Calculated properties

At the r2SCAN+rVV10 level, a loss peak (mostly the O-H stretch of hydrogen-bonded OH bonded to two Hf) in the infrared difference spectrum (after less before, reacting groups only, field normal to the surface, 20 cm-1 line width) of the step OH* + CF3COOH → O2CCF3* + H2O on (-111) facet of monoclinic HfO2 hydroxylated to 2.3 terminal and 2.3 bridging OH sites per nm² (1.3 nm² cell) (remark: such values missed their lab check in r2SCAN+rVV10; the product may have lower forms) shows a harm. freq. of 3112 cm⁻¹. According to rev-vdW-DF2, the band of the skeletal bend at CH bonded to two C (mixed with the C-C stretch of CH bonded to two C; skeletal bend at C bonded to two C and Si; the higher in wavenumber of 2 such; one mode per cell) at the reacting site after the step O-H* + SiPh(OMe)3 → O-SiPh(OMe)2* + MeOH on alpha-cristobalite SiO2 (101) surface carrying 4.9 × 10¹⁴ single silanols/cm² (1.6 nm² cell) (remark: such values missed their lab check in r2SCAN+rVV10; the product may have lower forms) has a harm. freq. of 992 cm⁻¹. At the r²SCAN level, O_i–C_Si in 4H-SiC (4H polytype, charge 0, C1 symmetry, local vibrational mode: the 2nd highest of 6) (remark: may lie within the host's longitudinal optical band) shows a harm. freq. of 998 cm⁻¹, a harmonic LVM frequency (defect carbon as ¹³C instead of ¹²C) of 980 cm⁻¹ and a harmonic LVM frequency ω with ¹³C instead of ¹²C at one C neighbor 1.41 Å from the defect O atom of 990 cm⁻¹. According to rev-vdW-DF2, the band of the twist of SiH2 bonded to two Si (one mode per cell) at the reacting site before the step H* + H* → H2(g) (with one atom from each of two neighbouring top atoms that aren't dimerised (SiH-H and GeH-H); each site atom also has an outer H) on H-terminated Si(001)-(2×1) (2.4 nm² cell) has a harm. freq. of 580 cm⁻¹. At the ωB97X-D3(BJ) level, gaseous VH2⁻ (quintet, anion of: vanadium dihydride) shows a harmonic vibrational wavenumber (mode 1 of 4, in increasing order) of 255 cm⁻¹, a harmonic vibrational wavenumber (mode 2 of 4, in increasing order) of 255 cm⁻¹, a harmonic vibrational wavenumber (mode 3 of 4, in increasing order) of 1182 cm⁻¹ and a harmonic vibrational wavenumber (mode 4 of 4, in increasing order) of 1311 cm⁻¹. According to PBEsol, the band of the C-H stretch of CH3 bonded to N (the highest in wavenumber of 4 such; one mode per cell) at the reacting site after the step N-H* + Hf(NEtMe)4 → N-Hf(NEtMe)3* + HNEtMe on (0001)-oriented β-Si3N4 with 6.0 NH2 and 6.0 NH surface species per nm² (1.5 nm² cell) (remark: such values missed their lab check in r2SCAN+rVV10; the product may have lower forms) has a harm. freq. of 3037 cm⁻¹. At the r²SCAN level, interstitial H next to interstitial O in diamond-cubic Ge (space group Fd-3m) (at the measured lattice, charge +1, C2 symmetry, local vibrational mode: the 2nd highest of 5, a bend or wag of H across its bond to O) shows a harm. freq. of 1109 cm⁻¹, an ω_harm (64-site cell, 1 k-point) of 1098 cm⁻¹, a harmonic wavenumber with deuterium substituted for the hydrogen atom of the defect of 826 cm⁻¹ and a harmonic LVM frequency with the defect's ¹⁶O replaced by ¹⁸O of 1105 cm⁻¹. According to ωB97X-D3(BJ), gaseous MnO(OH)⁻ (sextet, anion of: hydroxooxomanganese) has a harmonic vibrational wavenumber (mode 1 of 6, in increasing order) of 114 cm⁻¹, a harmonic vibrational wavenumber (mode 2 of 6, in increasing order) of 119 cm⁻¹, a harmonic vibrational wavenumber (mode 3 of 6, in increasing order) of 498 cm⁻¹, a harmonic vibrational wavenumber (mode 4 of 6, in increasing order) of 531 cm⁻¹, a harmonic vibrational wavenumber (mode 5 of 6, in increasing order) of 805 cm⁻¹ and a harmonic vibrational wavenumber (mode 6 of 6, in increasing order) of 3915 cm⁻¹. At the HSE06 at r2SCAN's lattice level, O_N–B_Al in wurtzite AlN (space group P6_3mc) (charge +1, Cs symmetry, local vibrational mode: the highest of 2) shows a harm. freq. of 983 cm⁻¹. According to PBEsol, the band of the bend of OH bonded to three Al (the higher in wavenumber of 2 such; 7 modes per cell) on chlorinated α-Al2O3(0001), with 5.1 terminal Cl and 5.1 bridging OH per nm² (1.4 nm² cell) (remark: such values missed their lab check in r2SCAN+rVV10) has an intensity-weighted band centre (harmonic) of 1034 cm⁻¹. According to PBEsol at r2SCAN's lattice, Zn_In–C_O in bixbyite In2O3 (charge +3, C1 symmetry, local vibrational mode: the 3rd highest of 3, mainly a stretch of Zn-C) (remark: its lab check passed, but had no case like this) has a harm. freq. of 749 cm⁻¹.